We ran PBEsol on Hf2NbAl in Cmcm and found that its formation energy is -0.22 eV atom⁻¹.
When ZnV$_2$O$_2$F$_8$ in No. 12 (pressure: 1 GPa) is calculated with LDA+U, the computed band gap E$_g$ is 3.55 eV.
When CdMnOS in No. 59 (udud magnetic order) is calculated with LDA (remark: doubtful), the energy relative to the ferromagnetically initialized state is -16.66 meV per Mn atom.
When ZnWSe$_4$ in No. 13 is calculated with HSE06, the computed band gap E$_g$ is 0.00 eV.
When Co$_5$Al$_4$ in No. 139 is calculated with PBEsol, the V/N is 11.8 A^3/atom.
We ran GW (G0W0 from r²SCAN) on C$_6$H$_{12}$Te$_2$ in No. 2 (at the lattice parameters of C$_6$H$_{12}$Se$_2$) and found that its computed direct gap E$_g$,dir is 2.835 eV.
We ran LDA (VWN) on PtTi in No. 123 (remark: doubtful: it includes the strain energy of another functional's geometry) and found that its relative total energy (P213 phase taken as zero) is -153.5 meV/atom.
We ran r2SCAN on Mn$_2$NiAl$_3$ in No. 123 and found that its V/N is 12.9 A^3/atom.